First-principles data

## Al–O bond cleavage in AlF₂(H₂O)-OAl(OH)₂(H₂O) (a cluster model of Al₂O₃) by H₂O₂ in aqueous solution with the reagent's O–O bond left intact, 3 further explicit waters, etchant at 1 mol/L, a path on which the metal first binds the new group
ωB97M-V/C-PCM//B3LYP-D4 results
remark: this method missed its lab check; the metal has fewer neighbors than in many solids, so may react far more easily than its film; the metal may hold too few waters; ωB97M-V's barriers on metals are below measured ones; forms with a further bridge, which can be much lower, were left out
ΔG‡ at 25 °C (maximum rise in G from the reactants or any prior minimum): 55.7 kJ mol⁻¹
decadic logarithm of the Eyring–Polanyi rate per bond in s⁻¹ at 25 °C with etchant at 1 mol dm⁻³: 3.0

## water attack facilitated by H₂SO₄(aq) on the SiN_x model cluster Si(NH₂)₃-NHSiH₃ with rupture of the Si–N bond, 3 further explicit waters, etchant at 1 mol/L, its parts already together, associative path
ωB97M-V/C-PCM//B3LYP-D4 results
remark: this method missed its lab check; probably overstates the barrier, as another protonated group would leave first; another path, with a much lower barrier, may be taken instead; ωB97M-V's Si-N barriers are far below those from measured etch rates
ΔG‡ at 25 °C (maximum rise in G from the reactants or any prior minimum): 36.3 kJ mol⁻¹
base-10 logarithm of the per-bond Eyring rate in s⁻¹ at 25 °C and a pre-associated etchant concentration of 1 mol L⁻¹: 6.4

## the aqueous cleavage of the Ge-H bond of Ge(GeH3)2F-H (a cluster model of germanium) by HF, 3 further explicit waters, etchant at 1 mol/L, associative path
PBE0-D3(BJ)/SMD//B3LYP-D4 results
remark: this method missed its lab check; ωB97M-V's barriers for Ge and SiGe are far above those from measured etch rates
ΔG‡ at 25 °C (maximum rise in G from the reactants or any prior minimum): 114.3 kJ mol⁻¹
decadic logarithm of the Eyring–Polanyi rate per bond in s⁻¹ at 25 °C with etchant at 1 mol dm⁻³: -7.2

## NH₄⁺-assisted Sn–O cleavage by aqueous HF₂⁻ in the Sn(OH)₃-OSn(OH)₃ model of SnO₂, 3 further explicit waters, etchant at 1 mol/L, its parts already together, a path on which the metal first binds the new group
LC-ωPBE-D3(BJ)/SMD//B3LYP-D4 results
remark: this method missed its lab check; the metal has fewer neighbors than in many solids, so may react far more easily than its film; the metal may hold too few waters; ωB97M-V's barriers on metals are below measured ones; forms with a further bridge, which can be much lower, were left out
ΔG‡ at 25 °C (maximum rise in G from the reactants or any prior minimum): 54.4 kJ mol⁻¹
base-10 logarithm of the per-bond Eyring rate in s⁻¹ at 25 °C and a pre-associated etchant concentration of 1 mol L⁻¹: 3.3

## the aqueous cleavage of the Si-O bond of Si(OH)2F-OSi(OH)3 (a cluster model of SiO2) by HF with acetic acid, 3 further explicit waters, etchant at 1 mol/L, its parts already together, an alternative to the lowest path found, associative path
r2SCAN-D4/SMD//B3LYP-D4 results
remark: this method missed its lab check
ΔG‡ at 25 °C (maximum rise in G from the reactants or any prior minimum): 35.5 kJ mol⁻¹

## the aqueous cleavage of the Si-Si bond of SiF3-SiH3 (a cluster model of silicon) by HF, 3 further explicit waters, etchant at 1 mol/L, associative path
r2SCAN-D4/SMD//B3LYP-D4 results
remark: this method missed its lab check; a lower path may exist
ΔG‡ at 25 °C (maximum rise in G from the reactants or any prior minimum): 94.1 kJ mol⁻¹
decadic logarithm of the Eyring–Polanyi rate per bond in s⁻¹ at 25 °C with etchant at 1 mol dm⁻³: -3.7

## the aqueous cleavage of the Si-N bond of Si(OH)3-NHSiH3 (a cluster model of silicon nitride) by H2O2 (keeping its O-O bond), 3 further explicit waters, etchant at 1 mol/L, associative path
LC-ωPBE-D3(BJ)/SMD//B3LYP-D4 results
remark: this method missed its lab check; ωB97M-V's Si-N barriers are far below those from measured etch rates
ΔG‡ at 25 °C (maximum rise in G from the reactants or any prior minimum): 89.3 kJ mol⁻¹
decadic logarithm of the Eyring–Polanyi rate per bond in s⁻¹ at 25 °C with etchant at 1 mol dm⁻³: -2.8

## aqueous cleavage of the Si-H bond of Si(BH3⁻)(SiH3)(OH)-H (a cluster model of silicon with boron) by HF2⁻, 3 further explicit waters, etchant at 1 mol/L, direct path with no adduct
DLPNO-CCSD(T)/CBS//B3LYP-D4 plus ωB97M-V/SMD solvation results
remark: this method missed its lab check; continuum solvation is poor at so high a charge
ΔG‡ at 25 °C (maximum rise in G from the reactants or any prior minimum): 108.2 kJ mol⁻¹
decadic logarithm of the Eyring–Polanyi rate per bond in s⁻¹ at 25 °C with etchant at 1 mol dm⁻³: -6.2

## Si(OH)₃–OSi(OH)F₂ + H2O (aqueous Si–O cleavage, SiO₂ cluster model), 3 further explicit waters, in pure water, associative path
PBE0-D3(BJ)/SMD//B3LYP-D4 results
remark: this method missed its lab check
ΔG‡ at 25 °C (maximum rise in G from the reactants or any prior minimum): 72.2 kJ mol⁻¹
log10 of the Eyring rate constant per bond (s⁻¹) in pure water at 25 °C: 0.1

## aqueous cleavage of the B-O bond of [B(OH)F2-OSiH3]⁻ (a cluster model of borosilicate glass) by H3PO4, 3 further explicit waters, etchant at 1 mol/L, dissociative path
r2SCAN-D4/SMD//B3LYP-D4 results
remark: this method missed its lab check; rough, as its top isn't a saddle
ΔG‡ at 25 °C (maximum rise in G from the reactants or any prior minimum): 51.0 kJ mol⁻¹
decadic logarithm of the Eyring–Polanyi rate per bond in s⁻¹ at 25 °C with etchant at 1 mol dm⁻³: 3.9

## the aqueous cleavage of the Ti-N bond of Ti(NH2)3-NHTi(NH2)3 (a cluster model of a nitrogen-rich nitride of Ti) by HO2⁻ (keeping its O-O bond), 3 further explicit waters, etchant at 1 mol/L, direct path with no adduct
PBE0-D3(BJ)/SMD//B3LYP-D4 results
remark: this method missed its lab check; the metal has fewer neighbors than in many solids, so may react far more easily than its film; the metal may hold too few waters; ωB97M-V's barriers on metals are below measured ones; forms with a further bridge, which can be much lower, were left out
ΔG‡ at 25 °C (maximum rise in G from the reactants or any prior minimum): 30.9 kJ mol⁻¹
decadic logarithm of the Eyring–Polanyi rate per bond in s⁻¹ at 25 °C with etchant at 1 mol dm⁻³: 7.4

## Si-Si cleavage by OH⁻(aq) in SiGe modeled as the Si(GeH₃)(SiH₃)(OH)-SiH₃ cluster, 3 further explicit waters, etchant at 1 mol/L, associative path
ωB97M-V/C-PCM//B3LYP-D4 results
remark: this method missed its lab check
ΔG‡ at 25 °C (maximum rise in G from the reactants or any prior minimum): 47.7 kJ mol⁻¹
decadic logarithm of the Eyring–Polanyi rate per bond in s⁻¹ at 25 °C with etchant at 1 mol dm⁻³: 4.4

## the aqueous cleavage of the Si-O bond of SiF3-OSi(OH)3 (a cluster model of SiO2) by HF with HCl, 3 further explicit waters, etchant at 1 mol/L, its parts already together, associative path
PBE0-D3(BJ)/SMD//B3LYP-D4 results
remark: this method missed its lab check
ΔG‡ at 25 °C (maximum rise in G from the reactants or any prior minimum): 37.7 kJ mol⁻¹
base-10 logarithm of the per-bond Eyring rate in s⁻¹ at 25 °C and a pre-associated etchant concentration of 1 mol L⁻¹: 6.2

## breaking of the Ge-O bond in a cluster model of GeO₂, GeCl₂(OH)-OGeH₃, on reaction with HF₂⁻ in the aqueous phase, 3 further explicit waters, etchant at 1 mol/L, a second alternative to the lowest path found, associative path
PBE0-D3(BJ)/SMD//B3LYP-D4 results
remark: this method missed its lab check
ΔG‡ at 25 °C (maximum rise in G from the reactants or any prior minimum): 40.3 kJ mol⁻¹

## OH⁻-induced rupture of the Ge–Ge bond in the model germanium cluster Ge(GeH₃)(OH)₂-GeH₃ in water with N(CH₃)₄⁺ present, 3 further explicit waters, etchant at 1 mol/L, its parts already together, associative path
ωB97M-V/C-PCM//B3LYP-D4 results
remark: this method missed its lab check; ωB97M-V's barriers for Ge and SiGe are far above those from measured etch rates
ΔG‡ at 25 °C (maximum rise in G from the reactants or any prior minimum): 48.6 kJ mol⁻¹
base-10 logarithm of the per-bond Eyring rate in s⁻¹ at 25 °C and a pre-associated etchant concentration of 1 mol L⁻¹: 4.3

## the aqueous cleavage of the Ge-H bond of Ge(GeH3)2(OH)-H (a cluster model of germanium) by water, 3 further explicit waters, in pure water, an alternative to the lowest path found, associative path
r2SCAN-D4/SMD//B3LYP-D4 results
remark: this method missed its lab check; ωB97M-V's barriers for Ge and SiGe are far above those from measured etch rates
ΔG‡ at 25 °C (maximum rise in G from the reactants or any prior minimum): 139.7 kJ mol⁻¹